[r2SCAN] Na2BaZnV2O8 (space group P-3m1): net magnetic moment μ = 0.0 μB/atom
[r2SCAN+rVV10] HfV2C (space group P4/nmm): net magnetic moment μ = 0.0 μB/atom
[r2SCAN+rVV10] Hf2Ga (space group I4/mcm): net magnetic moment μ = 0.0 μB/atom
[r2SCAN] CaRu2Si2 (space group I4/mmm): net magnetic moment μ = 0.0 μB/atom
[r2SCAN+rVV10] BaCuN (space group Cmcm): net magnetic moment μ = 0.0 μB/atom
[r2SCAN] BaSn3O4 (space group P-62c): net magnetic moment μ = 0.0 μB/atom
[PBE] TaMoN (space group P4/nmm): net magnetic moment μ = 0.0 μB/atom
[r2SCAN] β-MoB: net magnetic moment μ = 0.0 μB/atom
[r2SCAN] DyRh4B4 (space group P42/nmc) (remark: 4f moments left out): net magnetic moment μ = 0.0 μB/atom
[BEEF-vdW] Pd6As2P (space group I4/mmm): net magnetic moment μ = 0.0 μB/atom
[r2SCAN] LaPtCuSn2 (space group P4/nmm): net magnetic moment μ = 0.0 μB/atom
[r2SCAN+rVV10] KNaRu3As3 (space group P4mm): net magnetic moment μ = 0.0 μB/atom